DFT results

[PBEsol] RuCoNiSi6 (Imm2), +1.5% shear strain between [100] and [001]: density of states within about 0.2 eV of the Fermi level = 0.332 states/eV per atom